Simulation summary

When Sr2YAlS5 in Cmc21 is calculated with r²SCAN shifted to the HSE06 gap, the direct-transition absorption onset at α = 1 × 10⁴ cm⁻¹ is 3.68 eV, the calculated onset–gap separation (E_onset − E_gap) is 0.57 eV, the direct-transition absorption onset at α = 10 × 10⁴ cm⁻¹ is 4.22 eV, the direct contribution to the absorption coefficient at 589 nm is 0.00 per μm and the photovoltaic efficiency limit of a 0.5 μm film from direct optical transitions is 0.8 %. We ran r²SCAN on Mg5Pd in P4/mmm, #123 and found that its resistivity–mean free path product along the worst axis is 13.5 ×10⁻¹⁶ Ω m². We ran r²SCAN on Ho5Pt4 in Pnma, #62 and found that its ⟨V_Bader⟩(Ho) is 16.3 Å3 and its ⟨V_Bader⟩(Pt) is 30.0 Å3. When EuZnAsH in P3m1, #156 is calculated with HSE, the calculated energy band gap is 1.0 eV.